Calculated properties

DFT-PBE run on TaMnIrAl (space group F-43m) (remark: doubtful) finished: electronic DOS in a window of about ±0.2 eV centered on the Fermi energy = 0.033 states/eV per atom